Computed values

When an H atom (neighbours In at 1.85 Å (which has 5 O), In at 2.10 Å (4 O); nearest O at 2.49 and 2.51 Å) at an O vacancy holding one H (charge -1; as H on metal; the missing O was bonded to 3 In and 1 Zn; nearest metals In at 2.0 Å, Zn at 2.2 Å, In at 2.3 Å, In at 2.3 Å and Ga at 3.0 Å) in amorphous indium gallium zinc oxide with an atomic ratio of In:Ga:Zn = 3:1:1 is calculated with LAK on r2SCAN geometries (remark: such values missed their lab check, which had only other elements; a learned potential made the glass; it may ionize in a larger cell; metals trap two of the electrons, and in HSE06 such forms are almost never as stable as charge +1; includes a lasting rearrangement of the glass), the quadrupole coupling C_Q of ²H is 0.040 MHz and the field-gradient asymmetry η is 0.58.
When CH3 adsorbed on Mo/Si-terminated tetragonal MoSi2(110) is calculated with detailed balance with unit sticking on rev-vdW-DF2 (remark: this method missed its lab check on binding energies), the log10 of the desorption rate constant in s⁻¹ (200 °C) is -4.0, the log10 of the desorption rate constant in s⁻¹ (300 °C) is -0.4 and the log10 of the desorption rate constant in s⁻¹ (400 °C) is 2.1.
We ran r2SCAN meta-GGA on an O atom (bonded to 3 In and 1 Ga; 3.16 Å from the defect) at interstitial H (charge -1; as H on metal; nearest metals In at 1.8 Å, In at 1.9 Å, Zn at 2.7 Å, Zn at 3.0 Å and In at 3.2 Å) in amorphous indium gallium zinc oxide with an atomic ratio of In:Ga:Zn = 2:1:1 (remark: such values missed their lab check; a learned potential made the glass; usually not the lowest form at this charge) and found that its quadrupole coupling C_Q of ¹⁷O is 4.09 MHz and its field-gradient asymmetry η is 0.65.
When Cu at the coincidence interface of Mo(110) with N-terminated wurtzite AlN(000-1) (substituting on the most compressed Mo site, one solute atom per 0.84 nm², matched at 6:5 surface cells, rotated by 19.5°, AlN strained by 1.4% and -0.6%) is calculated with r2SCAN meta-GGA (remark: not checked against measurements; an idealized interface, with no sites tried inside the AlN), the segregation energy from a substitutional site in bulk Mo (negative if bound) is -0.82 eV.
When an O vacancy with added S near the interface of HfO2/SiO2 on Si0.75Ge0.25(001) strained to Si (on the amorphous SiO2 side, 0.1 Å from interface 1 between SiO2 and the top (001) face of Si0.75Ge0.25) is calculated with HISS (remark: one site in one model; not checked against measurements), the binding energy (positive if bound) relative to a free S atom (charge 0 before and after) is 3.69 eV, the binding energy (positive if bound) relative to a free S atom (Fermi level at the VBM of Si0.75Ge0.25) is 3.69 eV, the binding energy (positive if bound) relative to a free S atom (Fermi level at mid-gap of Si0.75Ge0.25) is 3.69 eV and the binding energy (positive if bound) relative to a free S atom (Fermi level at the CBM of Si0.75Ge0.25) is 3.69 eV.
When an O atom (bonded to 1 In, 1 Ga and 1 Zn; 3.03 Å from the defect) at an O vacancy holding one H (charge +1; as H on metal; the missing O was bonded to 2 In and 2 Zn; nearest metals Zn at 2.0 Å, In at 2.1 Å, In at 2.1 Å, Ga at 3.7 Å and Ga at 3.7 Å) in amorphous In-Ga-Zn oxide (In:Ga:Zn = 5:1:6) is calculated with LAK on r2SCAN geometries (remark: such values missed their lab check; a learned potential made the glass; includes a lasting rearrangement of the glass), the quadrupole coupling C_Q of ¹⁷O is 3.26 MHz.
When Al-site Tc (Tc(Al)) in alpha-aluminum(III) oxide (space group R-3c, rhombohedral) (charge +1, spin 3/2, about C3 symmetry, nucleus: Al with 6 O at 1.85 to 1.97 Å, 3.3 Å from the atom with the most spin, mean of 3 alike) is calculated with r2SCAN on HSE06 geometries (remark: the isotropic part lacks core polarization), the isotropic ²⁷Al hyperfine coupling a is 4.76 MHz and the axial ²⁷Al hyperfine coupling b (A∥ = a + 2b) is 0.79 MHz.
We ran ωB97M-V//r2SCAN+rVV10 on the etch step *HfBr + HBr(g) → *HfBr-Br + H (on 1 O) (HBr splitting its H-Br bond; once the site has reacted with 1 HBr) on amorphous HfO2 at zero adsorbate coverage (1.19 nm² surface cell) (remark: not checked against measurements; one patch of a glass that a learned potential made; the product is barely a minimum) and found that its reaction energy (from the separated reactants to the product) is 0.15 eV.